Simulation summary

Formula; Symmetry; System; Method; Remark; Result
bare RuAl(110); -; "surface Al atom (bonded to 6 Ru and 3 Al, and to N of the adsorbate; 0.1 Å above the adsorbate-free surface's top heavy atom) beside intact adsorbed NH, coverage 1.00 per nm²"; r²SCAN ΔSCF on r²SCAN+rVV10 geometries; "its lab check passed, but had no case like this; its calibration, in a metal, may not carry over"; Al 2p3/2 core-level binding energy relative to E_F (calibrated against one experimental peak) 72.04 eV
low-density a-InGaZnO4 (ρ = 4.75 g/cm³); -; "O atom (bonded to 2 In and 1 Ga; 3.20 Å from the defect) at an O vacancy (charge 0; the missing O was bonded to 1 In and 2 Ga; nearest metals In at 1.6 Å, Ga at 1.6 Å, Ga at 2.5 Å, Ga at 3.3 Å and Ga at 3.6 Å)"; r²SCAN; "not checked against measurements; a learned potential made the glass; includes a lasting rearrangement of the glass; with the core hole its sign may differ"; "O 1s binding energy shift without final-state effects, relative to the O average in the defect-free film -0.27 eV; defect-induced initial-state shift in the O 1s binding energy of the same atom -0.48 eV"
CH3NHCCH2 on Ru(0001); -; -; r²SCAN+rVV10//rev-vdW-DF2; the same calculation in rev-vdW-DF2 missed its lab check; ΔE_f (vs. CH4(g), NH3(g), H2(g)) 2.00 eV
Tl at the fcc Au Σ9 (221)[1-10] symmetric tilt GB; -; Au substitutional site, 2.5 Å off the boundary plane, 1 solute/0.77 nm²; r²SCAN; this method missed its lab check; E_seg relative to a substitutional site in bulk Au (negative if bound) -0.33 eV
interstitial iron within the layer of free-standing single-layer 2H-MoTe2; -; -; rev-vdW-DF2; not checked against measurements; binding energy of the free neutral atom to the sheet (positive if bound) 3.74 eV
amorphous In-Zn mixed oxide with a molar In-to-Zn ratio of 1:1; -; "O atom (bonded to 3 In and 1 Zn; 2.90 Å from the defect) at an O vacancy (charge 0; the missing O was bonded to 3 In and 1 Zn; nearest metals In at 2.0 Å, In at 2.4 Å, Zn at 2.6 Å, In at 2.8 Å and Zn at 3.4 Å)"; r²SCAN; "not checked against measurements; a learned potential made the glass; with the core hole its sign may differ"; "O 1s binding energy shift without final-state effects, relative to the O average in the defect-free film 0.20 eV; defect-induced initial-state shift in the O 1s binding energy of the same atom -0.12 eV"
an adatom of In on free-standing monolayer 2H-MoS2; -; -; dielectric-dependent range-separated hybrid r²SCAN; "depends on the cell's size; such values missed their lab check"; "ε(+1/0) − E_v 1.98 eV; E_c − ε(+1/0) 0.77 eV; defect level ε(+1/0) with respect to the vacuum level -4.68 eV"
Lu-Pt-Sn compound LuPtSn; P-62m; relaxed using the r2SCAN functional; r²SCAN; -; "(ρ₀λ)_a, constant mean free path 47.1 ×10⁻¹⁶ Ω m²; ρ₀λ product along c (constant mean free path approximation) 14.0 ×10⁻¹⁶ Ω m²; ρ·λ (constant-MFP model, with ρ taken as 3/Tr σ) 26.3 ×10⁻¹⁶ Ω m²"
Co substituting for Cu at the (112)[1-10] symmetric tilt grain boundary in θ-CuAl2; -; one solute atom per 0.83 nm²; GGA-PBEsol; "not checked against measurements; the fracture surfaces are metastable"; Δ(2γ_int) per solute atom in the Rice-Wang model, solute in the as-cleaved position (negative = embrittling) 0.75 eV
the gas-phase dissociation RhH(CO)4 → RhH(CO)3 + CO; -; -; B2GP-PLYP-D3(BJ)//ωB97X-D3(BJ); not checked against measurements; energy required to break the bond at T = 0 K 0.95 eV
amorphous In-Ga mixed oxide with a molar In-to-Ga ratio of 1:2; -; "Ga atom (neighbours O at 1.79, 1.84, 1.86 and 1.94 Å; nearest metal Ga at 2.83 Å; 4.41 Å from the defect) at an O vacancy (charge +1; the missing O was bonded to 2 In and 2 Ga; nearest metals Ga at 1.7 Å, In at 2.0 Å, In at 2.4 Å, Ga at 2.5 Å and Ga at 3.4 Å)"; r²SCAN; "a learned potential made the glass; this form is never the stable one in HSE06"; "N_s↑ − N_s↓ in the atom's PAW sphere 0.003 electrons; p component of the local spin magnetization in the PAW sphere 0.003 electrons; net spin of d character in the atom's projector augmented-wave sphere 0.000 electrons"
gas-phase addition of H2 to WO2Cl2 to form WH(O)(OH)Cl2; -; -; PW6B95-D3(BJ)//ωB97X-D3(BJ); not checked against measurements; singlet TS enthalpy relative to isolated reactants (T = 298 K) 152.9 kJ mol⁻¹
single W interstitial in the interior of a freestanding, 4% biaxially tensile-strained 2H-WS2 monolayer; -; -; r²SCAN+rVV10; not checked against measurements; binding energy of the free neutral atom to the sheet (positive if bound) 4.07 eV
aqueous cleavage of the Ge-O bond of Ge(OH)3-OSiH3 (a cluster model of SiGe's oxide) by two HF; -; 3 further explicit waters, etchant at 1 mol/L, its parts already together, a second alternative to the lowest path found, associative path; r²SCAN-D4/SMD//B3LYP-D4; this method missed its lab check; Gibbs free energy of activation ΔG‡ at 25 °C for the greatest climb from the reactants or any previously reached minimum 34.3 kJ mol⁻¹
L10 TiAl(111) with one adsorbed Cl atom per cell; -; slab cell with in-plane area A = 111 Å^2; LAK + Boltzmann transport; the same calculation in r2SCAN missed its lab check on pure metals; "degree of diffuse electron scattering, 1 - p (0 when purely specular) 0.818; excess resistivity × film thickness per surface, thick-film limit, mean over current directions 14.91 μΩ cm nm; thickness-normalised excess resistivity Δρ·d for one surface of a thick film, current in the [1-10] direction 11.60 μΩ cm nm; thickness-normalised excess resistivity Δρ·d for one surface of a thick film, current in the [11-2] direction 18.22 μΩ cm nm; diffuse scattering cross-section per defect, σ_diff 1.2 Å²; Δ(ρt) relative to the clean surface, per defect per nm² 0.22 μΩ cm nm"
hafnium on the zinc site with added hydrogen near the interface of a-Al2O3 on a-InGaZn4O7; -; distance from interface 1 into the amorphous InGaZn4O7: 2.3 Å; HISS; "one site in one model; the glass itself may hold the carrier; the same calculation in HSE06 missed its lab check"; thermodynamic transition level ε(+3/+1) relative to the valence band maximum of amorphous InGaZn4O7 2.75 eV